First-principles data

We ran DFT-r2SCAN on a single Ar atom inserted into amorphous WN (in one cell, at the most stable site, with nearby atoms N 2.53, N 2.57, W 2.65, N 2.73, N 2.75, W 2.82, N 2.90, W 3.25 Å away) (remark: a learned potential made the glass) and found that its vibration frequency of the softest of the three argon modes in a static host is 165 cm^-1, its Ar vibrational frequency (host atoms fixed, middle of three modes) is 213 cm^-1 and its Ar vib. freq. (highest of 3, fixed host) is 311 cm^-1.